First-principles data

1. SbAsTeSe2 (R3m), holes: HSE06+SOC thermoelectric power at 600 K and a carrier density of 1e+18 cm⁻³ 350 μV/K, thermoelectric power at 600 K and a carrier density of 1e+19 cm⁻³ 375 μV/K, thermoelectric power at 600 K and a carrier density of 1e+20 cm⁻³ 220 μV/K, thermoelectric power at 600 K and a carrier density of 1e+21 cm⁻³ 75 μV/K